Simulation summary

## Mg3CdSn2O6 [P4mm]
rev-vdW-DF2 results
remark: doubtful: the gap is so narrow that the bands may be crossed or inverted
theoretical smallest direct gap: 1.138 eV

## Ta4Re [I4/m], at 10 GPa
DFT-PBEsol results
volume: 16.3 Å³ per atom